Computed values

formula; symmetry; case; theory; result
ZrCuSi2; P4/nmm; on the lattice of ZrCuGe2; r²SCAN+rVV10; density of states within about 0.2 eV of the Fermi energy 0.399 states/eV per atom
MoAu3Zn2; No. 123; at the lattice parameters of MoRh3Zn2; LAK; density of states within about 0.2 eV of the Fermi energy 0.397 states/eV per atom
HfIr2Ga; I4/mmm; -0.8% biaxial strain in the (001) plane; HSE; "density of states within about 0.2 eV of the Fermi energy 0.178 states/eV per atom; average v_F 10.81 10⁵ m/s; strain energy 2.351 meV per atom; average in-plane stress (tensile positive) -2.889 GPa"
ordered Ga0.5Al0.5Bi; No. 160; -; GGA-PBEsol; density of states within about 0.2 eV of the Fermi energy 0.055 states/eV per atom